DFT results

When Sr2FeReO6 (I4/m) is calculated with PET-OMat-S (machine-learned potential), the V/N is 12.9 A^3/atom.
When Hf2BN (#63) is calculated with r2SCAN+SOC (remark: doubtful: it includes the strain energy of another functional's geometry), the formation enthalpy is -1.34 eV atom⁻¹.
When Pt2Au (#164) is calculated with PBEsol, the formation enthalpy is 0.04 eV atom⁻¹.
We ran LDA on a free-standing 2D crystal of TiSn2Se6 (#12) (2-layer) and found that its electronic density of states near the Fermi level (within about 0.2 eV) is 0.263 states/eV per atom.
We ran LDA on substitutional Cl on the Te site (site 2 of 2) in Y8As3Te4S (#166) (25% Cl-doped) and found that its electronic density of states near the Fermi level (within about 0.4 eV) is 0.422 states/eV per atom.
We ran vdW-DF-C09 on the (100) facet of Mg4In3Ga2 (#12) (9.2 Å slab) (remark: doubtful: it includes the strain energy of another functional's geometry) and found that its surface energy σ is 0.80 J/m^2.
When a neutral Zr vacancy in Zr2BTe (P63/mmc) (32-atom cell) is calculated with r2SCAN+SOC, the electronic density of states near the Fermi level (within about 0.4 eV) is 0.454 states/eV per atom.
When substitutional Lu on the Ba site in NiAs-type BaO (#194) (12.5% Lu-doped) is calculated with r²SCAN, the lattice constant c is 6.455 Å, the average of the 6 shortest interatomic distances from the doping site is 2.464 Å and the relative change in mean atomic volume is -2.162 %.